DFT results

Within HSE06 on r2SCAN geometries, an O atom (bonded to 1 In and 2 Zn; 2.55 Å from the defect) at an O vacancy holding one H (charge -1; as H on metal; the missing O was bonded to 1 In, 1 Ga and 2 Zn; nearest metals Zn at 1.7 Å, Zn at 1.8 Å, Ga at 1.8 Å, In at 2.6 Å and Zn at 3.3 Å) in a-InGaZnO₄ (cooling rate 270 K/ps) (remark: such values missed their lab check; a learned potential made the glass; it may ionize in a larger cell; metals trap two of the electrons, and in HSE06 such forms are almost never as stable as charge +1) is found to have a C_Q(¹⁷O) of 3.43 MHz.